## CsCaCo2Cl8 (P-1)
r2SCAN+U+rVV10 results
quadrupole coupling size (Ca): 0.289 MHz
highest NQR line (Ca): 0.060 MHz
field gradient Vzz (Co): -6.66 ×10²¹ V/m²
field gradient's asymmetry (Co): 0.21
quadrupole coupling size (Co): 67.6 MHz
highest NQR line (Co): 14.4 MHz

## La3Y2Ag3 (Immm)
r²SCAN results
states at the Fermi level: 1.01 per eV per atom

## YPd3Zn9 (C2/m)
r²SCAN results
colour CIELAB (L*): 85
colour CIELAB (a*): 0.00
colour CIELAB (b*): 12
colour CIELAB (C*): 12

## Ca5ZnIn4 (P4/mmm)
r²SCAN results
states at the Fermi level: 0.47 per eV per atom

## Ni7GaB2 (I4/mmm)
r²SCAN results
states at the Fermi level per eV per atom of its element (Ni 3d): 0.68
states at the Fermi level per eV per atom of its element (Ga 4s): 0.10
states at the Fermi level per eV per atom of its element (Ga 4p): 0.14
states at the Fermi level per eV per atom of its element (B 2p): 0.13

## Bi2GeTe4 (R-3m)
r2SCAN+rVV10 results
quadrupole coupling size (Ge): 2.30 MHz
highest NQR line (Ge): 0.383 MHz

## CrAgAu6 (P4/mmm)
r²SCAN results
energy of formation: -0.06 eV/atom

## Sr2LaMn2O7 (I4mm)
r2SCAN+U results
nearest neighbours (Mn–O): 1.89 Å
nearest neighbours (La–O): 2.35 Å
nearest neighbours (Sr–O): 2.48 Å

## Ba6ZnRu2O12 (C2/m)
r²SCAN results
bulk over shear modulus: 2.16
longitudinal sound speed: 5.00 km/s
transverse sound speed: 2.68 km/s
mean sound speed: 2.99 km/s
Debye temperature: 356 K
minimum lattice thermal conductivity: 0.92 W/(m K)

## KLiRuF6 (P312)
r²SCAN results
field gradient's asymmetry (Ru): 0.00
quadrupole coupling size (Ru): 281 MHz
highest NQR line (Ru): 84.4 MHz
field gradient Vzz (F): 13.0 ×10²¹ V/m²
field gradient's asymmetry (F): 0.28

## Mg2TiAu3 (P4/mmm)
r²SCAN results
volume: 17.3 Å³/atom

## pseudowollastonite-type SrGeO3
r²SCAN results
bulk over shear modulus: 1.85
longitudinal sound speed: 5.31 km/s
transverse sound speed: 2.97 km/s
mean sound speed: 3.31 km/s
Debye temperature: 391 K
minimum lattice thermal conductivity: 0.99 W/(m K)